Computed values

tetragonal MnRh2Sb was studied in r²SCAN, where its formation energy from the elements equals -0.5 eV/atom. Within r²SCAN, Zn7Sn (Fm-3m) is found to have a formation energy from the elements of 0.1 eV/atom. GeS3 (P21/m) was studied in SOGGA (remark: doubtful: it includes the strain energy of another functional's geometry), where its formation energy from the elements equals -0.1 eV/atom. Sn4BiAs2 (P1) was studied in GGA-PBEsol, where its formation energy from the elements equals 0.0 eV/atom. In the lab, In2Te5 (phase not stated) shows a formation enthalpy of -175.3 kJ/mol, or -0.2596 eV/atom (298.15 K). Within GGA-PBEsol, diindium pentatelluride (C2/m) is found to have a formation energy from the elements of -0.1 eV/atom. Within HSE06, LuCu2GeP (I4mm) (remark: doubtful: it includes the strain energy of another functional's geometry) is found to have a formation energy from the elements of -0.5 eV/atom. Within PET-MAD-S 1.6 (machine-learned potential), BaSbTe2F (P4/mmm) is found to have a formation energy from the elements of -1.5 eV/atom. Sn3Zn2SeTe4 (R3m) was studied in HSE06 (remark: doubtful: it includes the strain energy of another functional's geometry), where its formation energy from the elements equals -0.3 eV/atom. Ni2Te3 (R-3) was studied in MACE-MPA-0 (machine-learned potential), where its formation energy from the elements equals -0.2 eV/atom. InGeSb (R3m) was studied in HSE06, where its formation energy from the elements equals 0.1 eV/atom. Within GGA-PBEsol, Li2MgSiS4 (I-4) is found to have a formation energy from the elements of -1.2 eV/atom. Within GAM, Ba2Cu2Cd2S5 (C2/m) is found to have a formation energy from the elements of -0.9 eV/atom. Within LAK, Nb7Si (I4/mmm) is found to have a formation energy from the elements of -0.1 eV/atom. K2AlF6 (P-3m1) was studied in LDA (remark: doubtful: it includes the strain energy of another functional's geometry), where its formation energy from the elements equals -3.0 eV/atom. Cs4PtO4 (C2/m) was studied in OFR2 (remark: doubtful: it includes the strain energy of another functional's geometry), where its formation energy from the elements equals -1.2 eV/atom. As measured, TiNi3 (P63/mmc) has a formation enthalpy of -138.8 kJ/mol (298 K). L12 TiNi3 (Pm-3m) was studied in BEEF-vdW, where its formation energy from the elements equals -0.5 eV/atom.